First-principles data

| compound | symmetry | functional | result |
|---|---|---|---|
| Cd8TeS7 | F-43m | HSE06 | ΔH_f -0.7 eV/atom |
| KIrSe2 | P-3m1 | r2SCAN | r2SCAN-BTE κ_l ∥ a at 300 K 12.26 W/(m K); κ_L along b at 300 K (r2SCAN, phonon BTE) 12.26 W/(m K); lattice thermal conductivity κ_L in the c direction at 300 K from the phonon BTE with the r2SCAN functional 2.27 W/(m K); MFP below which phonons contribute 50% of κ_lat at 300 K (r²SCAN, BTE) 36.7 nm; directionally averaged lattice thermal conductivity κ_l at 300 K for a monoisotopic composition (Peierls–Boltzmann equation, r2SCAN) 9.11 W/(m K); four-phonon scattering rate of heat-carrying phonons normalized to their total rate at 300 K (Boltzmann equation, r2SCAN functional) 8.3 % |
| Ba2NiGa | Amm2 | r2SCAN+rVV10 | shear modulus 5 GPa; Young's modulus of elasticity 15 GPa |
| YPS | Pnma | Boltzmann equation in the hybrid HSE06 | wave-like tunneling fraction of κ_L at 300 K from the Boltzmann transport equation with HSE06 3.29 %; κ_ph anisotropy ratio (max/min, 300 K, HSE06-BTE) 2.42; smallest principal value of the HSE06 BTE lattice thermal conductivity tensor at 300 K 3.88 W/(m K); avg. phonon linewidth/frequency (300 K, BTE, HSE06) 0.90 %; HSE06 lattice thermal conductivity κ_lat at 300 K, averaged over x, y and z 6.91 W/(m K) |